Computed values

## As2SeS2, freestanding sheet
PBE results
mixing enthalpy ΔH_mix with respect to As2S3 and As2Se3 in the same 2D structure: 5.122 meV per atom

## cubic NiCo3Si8 (Pm-3m), Ag atom occupying a Ni lattice site (Ag_{Ni}), 1 in 4
PET-OMat-S (machine-learned potential) results
energy of substitution: 2.84 eV

## Sn2CSi5 (Cm)
PBEsol results
volume: 19.8 Å³ per atom

## AlCl3 (C2/m)
r²SCAN+D4 results
ΔHf: -1.83 eV/atom
lab value: formation enthalpy = -1.825 eV/atom (298.15 K)

## marcasite-type RuP2 (Pnnm), (010) surface, 11.7 Å film
PBE results
remark: doubtful: it includes the strain energy of another functional's geometry
E_surf: 1.58 J/m^2

## cadmium telluride (CdTe), thin (110)-oriented layer, about 14 Å thick, with Se for the outermost Te
RPBE results
theoretical energy gap: 1.17 eV

## aluminum oxide (Al2O3), thin (100)-oriented layer, about 12 Å thick, with Sc for the outermost Al
PBEsol results
valence band maximum below the vacuum level: 6.61 eV

## triclinic ordered ZnSi0.25Ge0.75N2 (P1)
r²SCAN results
static dielectric constant ε0: 9.5

## rhombohedral CoMnLaGe (R3m)
PW91 results
remark: doubtful: it includes the strain energy of another functional's geometry
enthalpy of mixing ΔH_mix from the R-3m end members LaCo2Ge and LaMn2Ge: -1.674 meV per atom

## tetragonal Na2BrF (P4/mmm), (110) surface, 11.2 Å film
HSE06@PBE results
electron affinity: 1.83 eV

## HfZrO4 (I41/a), (110) surface, 7.1 Å film
r²SCAN results
theoretical energy gap: 4.05 eV

## niobium disilicide (NbSi2), thin (0001)-oriented layer, about 13 Å thick, with Mo for the outermost Nb
PBE results
density of electronic states g(E) within roughly 0.2 eV on either side of the Fermi level: 0.532 states/eV per atom